Simulation summary

Calculations on LaZr₂F₁₁ [Ibam] with r2SCAN meta-GGA yield an electron density-of-states effective mass of 5.9 m₀, an electron effective density of states (Nc) at 300 K of 3.6e+20 cm⁻³, a gap to the next-higher conduction band of 0.05 eV, a hole effective mass of 9.7 m₀, a valence band DOS mass of 9.6 m₀ and an effective density of states for holes at T = 300 K of 7.5e+20 cm⁻³.
Calculations on Rb₂RhNp₃O₁₂ [P1̄] with r2SCAN meta-GGA yield an electron density-of-states effective mass of 3.8 m₀, an electron effective density of states (Nc) at 300 K of 1.9e+20 cm⁻³, an energy of the next same-spin conduction band above the lowest conduction band of 1.13 eV, an energy separation to the opposite-spin conduction band minimum of 1.14 eV, a hole effective mass of 3.2 m₀ and a valence band DOS mass of 3.1 m₀.
Calculations on (P₃N₅H₅Cl₄)(P₂O₂NCl₄) [P1̄] with r2SCAN+rVV10 yield an electron density-of-states effective mass of 6.3 m₀, an electron effective density of states (Nc) at 300 K of 4e+20 cm⁻³, a gap to the next-higher conduction band of 0.01 eV, a valence band DOS mass of 14 m₀, an effective density of states for holes at T = 300 K of 1.3e+21 cm⁻³ and an energy separation between the two highest valence bands of 0.00 eV.
With r2SCAN meta-GGA, we obtain for K₆BaO₄ [P6₃mc] an electron density-of-states effective mass of 0.54 m₀, an electron effective density of states (Nc) at 300 K of 9.9e+18 cm⁻³, a gap to the next-higher conduction band of 1.79 eV, a hole effective mass of 12 m₀, a valence band DOS mass of 23 m₀ and an effective density of states for holes at T = 300 K of 2.8e+21 cm⁻³.
Calculations on Bi₆IrO₁₂ [R3̄] with r2SCAN meta-GGA yield an electron density-of-states effective mass of 3.6 m₀, an electron effective density of states (Nc) at 300 K of 1.7e+20 cm⁻³, an energy of the next same-spin conduction band above the lowest conduction band of 0.13 eV, a hole effective mass of 2.5 m₀, a valence band DOS mass of 5.8 m₀ and an effective density of states for holes at T = 300 K of 3.5e+20 cm⁻³.
Calculations on RbK2NaCl4 [Cmcm] with r2SCAN+rVV10 yield an electron density-of-states effective mass of 0.46 m₀, an electron effective density of states (Nc) at 300 K of 7.7e+18 cm⁻³, a gap to the next-higher conduction band of 0.61 eV, a hole effective mass of 14 m₀, a valence band DOS mass of 14 m₀ and an effective density of states for holes at T = 300 K of 1.3e+21 cm⁻³.
With r2SCAN+rVV10, we obtain for C₁₀H₁₀BiBr₅N₂ [P1̄] an electron density-of-states effective mass of 5.3 m₀, an electron effective density of states (Nc) at 300 K of 3e+20 cm⁻³, a gap to the next-higher conduction band of 0.24 eV, a hole effective mass of 14 m₀, a valence band DOS mass of 9.0 m₀ and an effective density of states for holes at T = 300 K of 6.8e+20 cm⁻³.
Calculations on KAgB2Cl8 [R-3] with r2SCAN meta-GGA yield an electron density-of-states effective mass of 0.92 m₀, an electron effective density of states (Nc) at 300 K of 2.2e+19 cm⁻³, a gap to the next-higher conduction band of 1.60 eV, a hole effective mass of 4.2 m₀, a valence band DOS mass of 9.3 m₀ and an effective density of states for holes at T = 300 K of 7.1e+20 cm⁻³.
With r2SCAN meta-GGA, we obtain for quaternary Heusler TiFeCoAl an electron density-of-states effective mass of 6.4 m₀, an electron effective density of states (Nc) at 300 K of 4e+20 cm⁻³, a gap to the next-higher conduction band of 0.00 eV, a hole effective mass of 0.50 m₀, a valence band DOS mass of 1.3 m₀ and an effective density of states for holes at T = 300 K of 3.7e+19 cm⁻³.
With r2SCAN+U, we obtain for MnTi3O8 [P63mc] an electron density-of-states effective mass of 8.8 m₀, an electron effective density of states (Nc) at 300 K of 6.5e+20 cm⁻³, an energy of the next same-spin conduction band above the lowest conduction band of 0.00 eV, an energy separation to the opposite-spin conduction band minimum of 0.41 eV, a hole effective mass of 5.1 m₀ and a valence band DOS mass of 5.8 m₀.
With r2SCAN+U, we obtain for MnCrVO₄ [Imma] an electron density-of-states effective mass of 3.4 m₀, an electron effective density of states (Nc) at 300 K of 1.5e+20 cm⁻³, an energy of the next same-spin conduction band above the lowest conduction band of 0.19 eV, an energy separation to the opposite-spin conduction band minimum of 0.82 eV, a hole effective mass of 5.2 m₀ and a valence band DOS mass of 4.2 m₀.
With r2SCAN+U, we obtain for Mg(VO)₂(PO₄)₂·4H₂O [I4/m] an electron density-of-states effective mass of 9.6 m₀, an electron effective density of states (Nc) at 300 K of 7.4e+20 cm⁻³, an energy of the next same-spin conduction band above the lowest conduction band of 0.00 eV, an energy separation to the opposite-spin conduction band minimum of 0.73 eV, a hole effective mass of 6.9 m₀ and a valence band DOS mass of 4.3 m₀.
Calculations on CaMo₂O₄ [Cmcm] with r2SCAN+U yield an electron density-of-states effective mass of 4.9 m₀, an electron effective density of states (Nc) at 300 K of 2.7e+20 cm⁻³, an energy of the next same-spin conduction band above the lowest conduction band of 0.00 eV, a hole effective mass of 4.9 m₀, a valence band DOS mass of 5.2 m₀ and an effective density of states for holes at T = 300 K of 2.9e+20 cm⁻³.
With r2SCAN+rVV10, we obtain for ordered Ba₀.₅Sr₀.₂₅Ca₀.₂₅Te [P2/m] an electron density-of-states effective mass of 0.68 m₀, an electron effective density of states (Nc) at 300 K of 1.4e+19 cm⁻³, a gap to the next-higher conduction band of 0.03 eV, a hole effective mass of 0.66 m₀, a valence band DOS mass of 0.76 m₀ and an effective density of states for holes at T = 300 K of 1.7e+19 cm⁻³.
Calculations on RbAgLa₂Br₈ [P2/m] with r2SCAN+rVV10 yield an electron density-of-states effective mass of 13 m₀, an electron effective density of states (Nc) at 300 K of 1.1e+21 cm⁻³, a gap to the next-higher conduction band of 0.08 eV, a hole effective mass of 2.1 m₀, a valence band DOS mass of 5.1 m₀ and an effective density of states for holes at T = 300 K of 2.9e+20 cm⁻³.
With r2SCAN meta-GGA, we obtain for ZnSeO3 [P21/c] an electron density-of-states effective mass of 1.7 m₀, an electron effective density of states (Nc) at 300 K of 5.6e+19 cm⁻³, a gap to the next-higher conduction band of 0.41 eV, a hole effective mass of 2.8 m₀, a valence band DOS mass of 6.0 m₀ and an effective density of states for holes at T = 300 K of 3.7e+20 cm⁻³.